First-principles data

PBEsol ΔSCF on r²SCAN+rVV10 geometries predicts that a Hf atom (in C7H11HfN; bonded to N and 5 C, and to 3 O of the surface) of the adsorbed product of the step O-H* + O-Hf(C5H5)(NMe2)2* → (O)2Hf(C5H5)(NMe2)* + HNMe2 (earlier: HfCp(NMe2)3 binds at O-H and loses NMe2 as HNMe2) on am-HfO$_{2}$ with a surface OH concentration of 6.7 per nm² (coverage = 0.84/nm2) (remark: its lab check passed, but had no case like this; one small patch, and a learned potential made the glass; its calibration, in a metal, may not carry over; the product may have lower forms; less sure for a transition metal in a compound) has an E$_{B}$(Hf 4f7/2) (adsorbate-free surface E$_{vac}$ = 0, calibrated to one experimental line) of 20.26 eV.